DFT results

Zr2S [Pnnm] / r2SCAN, for the best-conducting or the mean polarisation (remark: above a zero of ε1 at 4.15 eV that is too damped to count) / energy of the lowest plasmon for the best-conducting or the mean polarisation 19.52 eV
Mg2Na2O3 [#14], temperature: 300 / r2SCAN / lattice thermal conductivity along c at 300 K by the Boltzmann equation in r2SCAN 2.27 W/(m K)
Sn4Bi2Se7 [#12] / r2SCAN+rVV10, Reuss's bound at 300 K / Reuss bulk modulus at 300 K by r2SCAN 31.5 GPa
BaTi5O11 [P21/c] / r2SCAN / shear modulus 71 GPa / Young's modulus 183 GPa
BeSc6Te2 [#189] / r2SCAN / logarithmic mean energy of the phonons that couple in r2SCAN 14.5 meV / London penetration depth without defects in r2SCAN 105 nm / coherence length without defects in r2SCAN 139 nm / spread of the superconducting gap over the Fermi surface in r2SCAN 97 % / product of λ and the phonons' mean square energy in r2SCAN 273 meV²
ZnMg3S4 [#215] / HSEsol / calculated least direct gap 4.03 eV / density 2.57 g/cm³ / energy above competing phases 58 meV/atom
TlSm2H2 [#139], (103) slab / r2SCAN / work function 3.34 eV
Mg5CaO6 [#12], temperature: 900, bands: hse06, carriers: electrons, doping: 19 / strained cells' levels (r2SCAN, without spin-orbit coupling) / electrons' deformation potential 7.0 eV